monoclinic Ca3Ga2Sn4 intermetallic (C2/m, no. 12) was studied in r2SCAN, where its bare intraband plasma frequency ħω_p equals 2.29 eV, its smallest eigenvalue of the unscreened plasma frequency tensor equals 1.32 eV, its lowest plasmon energy equals 12.70 eV, its solar absorptance at zero transmittance equals 46 %, its luminous transmittance T_lum for a 10 nm thin film equals 17 % and its energy width ΔE of the hyperbolic window equals 0.00 eV. Within r2SCAN, tetragonal AgIn2Ga9 intermetallic (P4/mmm, no. 123) is found to have a bare intraband plasma frequency ħω_p of 8.36 eV, a smallest eigenvalue of the unscreened plasma frequency tensor of 7.08 eV, a lowest plasmon energy of 13.06 eV, a plasmonic figure of merit −ε′/ε″ at 633 nm of 2.0, a solar absorptance at zero transmittance of 12 % and a luminous transmittance T_lum for a 10 nm thin film of 11 %. tetragonal lanthanum rhodium iridium phosphide (La2Rh3IrP4) (P-4m2, no. 115) was studied in r2SCAN, where its bare intraband plasma frequency ħω_p equals 3.24 eV, its smallest eigenvalue of the unscreened plasma frequency tensor equals 2.02 eV, its lowest plasmon energy equals 17.96 eV, its solar absorptance at zero transmittance equals 50 %, its luminous transmittance T_lum for a 10 nm thin film equals 32 % and its energy width ΔE of the hyperbolic window equals 0.00 eV. Within r2SCAN, In3GeO6 (Cmc21) is found to have a bare intraband plasma frequency ħω_p of 3.08 eV, a smallest eigenvalue of the unscreened plasma frequency tensor of 2.79 eV, a lowest plasmon energy of 1.84 eV, an onset of interband transitions of 4.77 eV, an above-plasmon transparency window width of 2.93 eV and a solar absorptance at zero transmittance of 62 %.